DFT (PBE) gives C14 HfFe₂ a density of 11.31 g/cm³, an energy above competing phases of 16 meV/atom, a cohesive energy of 5.74 eV/atom and a states at Fermi level of 0.69 per eV per atom.
r2SCAN meta-GGA predicts that Ti₂Ta₃C₃Br (space group P-3m1) has a density of 9.97 g/cm³, an energy above competing phases of 33 meV/atom, a cohesive energy of 7.29 eV/atom and a states at Fermi level of 0.38 per eV per atom.
r²SCAN+U predicts that NiAuF₄ (space group P-1) has a density of 6.99 g/cm³.
r²SCAN+U predicts that NiP₂O₅F₂ (space group C2) has a density of 3.03 g/cm³.
r2SCAN meta-GGA predicts that ZrPdAl (space group P-62c) has a density of 7.03 g/cm³, an energy above competing phases of -27 meV/atom, a cohesive energy of 5.26 eV/atom and a states at Fermi level of 0.49 per eV per atom.
r2SCAN meta-GGA predicts that Sc₃NiPt₃ (space group R-3) has a density of 10.93 g/cm³, an energy above competing phases of 72 meV/atom, a cohesive energy of 5.89 eV/atom and a states at Fermi level of 0.48 per eV per atom.
r2SCAN meta-GGA predicts that Rh2B (space group Pnnm) has a density of 10.05 g/cm³, an energy above competing phases of 15 meV/atom, a cohesive energy of 5.99 eV/atom and a states at Fermi level of 0.74 per eV per atom.
r²SCAN+rVV10 predicts that Cs₂GeRnF₆ (space group I4/mmm) has a density of 5.07 g/cm³, an energy above competing phases of 39 meV/atom and a cohesive energy of 3.83 eV/atom.
r²SCAN+rVV10 gives BaZrSe₃ (space group Pm-3m) a density of 5.38 g/cm³ and a cohesive energy of 5.13 eV/atom.
r2SCAN meta-GGA predicts that Mn₃NiSb₂ (space group P4/nmm) has a density of 7.23 g/cm³, an energy above competing phases of 63 meV/atom, a cohesive energy of 3.45 eV/atom and a states at Fermi level of 0.40 per eV per atom.
r²SCAN+U predicts that KCuCrF6 (space group P4mm) has a density of 3.56 g/cm³ and an energy above competing phases of 35 meV/atom.
r2SCAN meta-GGA gives K3LiBe2F8 (space group P-3m1) a density of 2.73 g/cm³, an energy above competing phases of 2 meV/atom and a cohesive energy of 4.67 eV/atom.